First-principles data

With r2SCAN+rVV10, we obtain for single Zn atom on freestanding monolayer h-BN with a tetravacancy (one B and its three nearest neighbours missing) (adatom at its binding site) an electrons lost by Zn according to Bader charge analysis of 0.03 e, a Hirshfeld magnetic moment of Zn of 0.00 μ_B, a total spin moment of the cell of 0 μ_B and a distance of closest approach between Zn and B atoms of 3.38 angstrom. Calculations on Zn on Ga's site next to a vacancy of O in InGaZnO4 (space group P2/m) (Ga and Zn ordered in rows, charge +1, on the O site with 2 Ga at 1.88 to 2.15 Å and 2 Zn at 1.97 Å) with r2SCAN meta-GGA yield a QTAIM charge of a single Zn atom 1.1 Å away from the defect centre of 1.28 e, a QTAIM charge of a single O atom 2.0 Å away from the defect centre of -1.29 e, a QTAIM charge of a single O atom 2.2 Å away from the defect centre of -1.28 e, a q_Bader(O) averaged over 2 atoms 2.5 Å from the defect center of -1.29 e, a QTAIM charge of a single Ga atom 2.7 Å away from the defect centre of 1.87 e and a q_Bader(Zn) averaged over 2 atoms 2.9 Å from the defect center of 1.28 e. Calculations on Zn interstitial in a-Si4O5N2 (q = +2, average of the lowest-energy sites of the cells) with r2SCAN meta-GGA (remark: a learned potential made the glass) yield an electrons lost by Zn according to Bader charge analysis of 1.19 e and a total spin moment of the cell of 0 μ_B. With r2SCAN+rVV10, we obtain for Zn adatom on free-standing 1H-MoS2 monolayer with a θ = 21.8° 5-7 tilt GB featuring Mo-Mo bonds (adatom at its binding site) an electrons lost by Zn according to Bader charge analysis of 0.60 e, a Hirshfeld magnetic moment of Zn of 0.01 μ_B, a total spin moment of the cell of 2 μ_B, a distance of closest approach between Zn and S atoms of 2.25 angstrom and a distance of closest approach between Zn and Mo atoms of 2.60 angstrom.